Computed values

Compound  Space group  Case  Method  Remark  Result
α-Al2O3  R-3c  pair made of an oxygen self-interstitial and carbon on the aluminum site, charge +2, spin 1/2, about C1 symmetry, nucleus: Al with 6 O at 1.82 to 2.00 Å, 1.92 Å from the atom with the most spin  PBEsol on HSE06 geometries  -  net spin on the atom (in its Voronoi cell) -0.004 electrons
monoclinic HfO2  -  calcium on the hafnium site, total spin moment of 0 μB in the 0 charge state and 1 μB in the -1 charge state, with a metastable structure in the -1 charge state  HISS  one charge is never the lowest (negative U); the carrier changes its orbital on the way; one vibration describes it poorly; from an extrapolated curve; such barriers missed their lab check, and real ones can be far lower  classical capture barrier from the configuration-coordinate curves (electron capture at charge 0) 0.02 eV; Marcus capture barrier (electron capture at charge 0) 0.01 eV
amorphous In-Ga-Zn oxide (In:Ga:Zn = 10:1:1)  -  In atom (bonded to 5 O; to 6 O without the defect; 2.84 Å from the defect) at an O vacancy holding one H (charge +1; as H on metal; the missing O was bonded to 3 In and 1 Zn; nearest metals In at 2.1 Å, In at 2.2 Å, Zn at 2.4 Å, In at 2.8 Å and In at 3.4 Å)  r2SCAN  not checked against measurements; a learned potential made the glass; without the cell's charged background, about 0.2 eV higher per unit of positive charge; with the core hole its sign may differ  initial-state In 1s binding-energy shift (relative to its element's mean in the defect-free film) 0.10 eV; initial-state In 1s binding-energy shift (relative to the same atom without the defect) 0.27 eV
O vacancy near the interface of SiO2 on polar 4H-SiC surfaces  -  in a-SiO2 2.6 Å from interface 1, the Si-face 4H-SiC(0001)/a-SiO2 interface, site bound to 2 Si  HISS  one site in one model; a metastable level in HSE06; the carrier is trapped on other atoms nearby; the same calculation in HSE06 missed its lab check  transition level above valence band of 4H-SiC (+1/0) 0.56 eV
free pair of neutral carbon and yttrium atoms  -  lowest-energy state found, zero impact parameter, as a function of c.m. collision energy  scalar-relativistic MP2  not checked against measurements  distance of closest approach (at 1000 eV) 0.3953 Å; distance of closest approach (at 3000 eV) 0.2486 Å
SiO2(101) (α-cristobalite) with a surface hydroxyl density of 4.9 nm⁻² in the form of single silanols  -  etch step (*NH)(*O)2SiF + H(g) → (*O)2SiHF + *NH• (H• breaking the Si-N back bond, from the Si side; NH in place of one of the site's O neighbours), A = 1.63 nm² per surface cell  ωB97M-V//r²SCAN+rVV10  r2SCAN+rVV10 missed its lab check on barriers; semilocal DFT tends to lower or remove radicals' barriers; the product is barely a minimum; the saddle may be that of another motion  reverse barrier 0.00 eV
amorphous Si3N4 with 4.3 NH2 and 4.3 NH per nm²  -  reaction C6H5S* + H* → PhSH at a full inhibitor layer of benzenethiol (bound by PhSH + NH2* → C6H5S* + NH3; 3.4 per nm²), 1.16 nm² cell  ωB97M-V//r²SCAN+rVV10  r2SCAN+rVV10 missed its lab check on layers' densities and losses; from a constrained structure, not a true saddle; its edge-sharing tetrahedra may be unusually reactive; one patch of a glass that a learned potential made; the slab has a lower form  activation barrier 2.97 eV
monoclinic P21/c Hf0.5Zr0.5O2 with 3.12% anion-site N doping and 1.56% of O sites vacant for charge compensation  -  epitaxially strained to the (001) plane of the polar phase at 0% biaxial strain, in its own lowest-energy orientation, single Hf16Zr16O61N2 SQS  PBEsol  not checked against measurements  shortest edge of the pseudocubic cell 5.036 Å; middle edge of the pseudocubic cell 5.238 Å; longest edge of the pseudocubic cell 5.286 Å